Calculated properties

Formula & Symmetry & Theory & Energy of formation [eV/atom] \\
\hline
monoclinic TaV$_{2}$C$_{2}$ & No. 11 & r²SCAN & -0.59 \\
triclinic WSbO$_{5}$ & No. 2 & r2SCAN+rVV10 & -1.84 \\